We ran r2SCAN on Fe2Co intermetallic in P-3m1 and found that its root-mean-square Fermi velocity is 7.77 10⁵ m/s, its plasma frequency along a is 6.10 eV, its plasma frequency along b is 6.10 eV and its plasma frequency along c is 5.88 eV. We ran r2SCAN on a (0001)-oriented surface of Hg5Zr11N7 (mercury zirconium nitride) in R3m (remark: on the second side of (0001), nearest to Hg) and found that its barrier to splitting gaseous H2O in r2SCAN is 1.06 eV, its barrier to splitting adsorbed H2O in r2SCAN is 1.33 eV and its transition-state energy for splitting H2O in r2SCAN is 1.06 eV. When Ti4AlSnB3N in P-6m2 is calculated with r2SCAN, the net moment is 0.00 μB/atom. We ran r2SCAN on a (10-12)-oriented surface of CaAs2O6 in P-31m and found that its surface energy is 0.95 J/m2.